{"compound": "fluorinated β-Ga2O3(010), with 11.6 F per nm²", "system": "ligand transfer F* + HI → I* + HF, which hands I to a top Ga atom (originally bonded to 3 F and 2 O), 1.37 nm² cell", "method": "r2SCAN+rVV10", "remark": "the ligand ends on another atom; the surface is metastable, as it has a lower form", "I-Ga distance in the product between the atoms that were meant to bond [Å]": 3.59}